wurtzite aluminium nitride [P63mc], pair made of Zn substituting for Al and an Al vacancy (ZnAl–VAl), total spin moment of 3 μB in the -1 charge state and 2 μB in the -2 charge state by HSE (remark: the spin is unsure; the pair isn't bound at some charges) -> generalized coordinate change ΔQ, charge states -1/-2 1.05 amu^½ Å, maximum atomic displacement between charge states -1 and -2 0.11 angstrom